formula; space group; case; method; remark; result
ordered Hg0.25Zn0.75S0.75Te0.25; R3m; uniaxially strained by -1.6% along [1-100]; Stillinger-Weber (force field); without LO-TO splitting; highest zone-center phonon 456 cm-1
ordered Hf0.25Zr0.25Ti0.5N; Cmmm; -; TM; -; density of states within about 0.2 eV of the Fermi level 0.425 states/eV per atom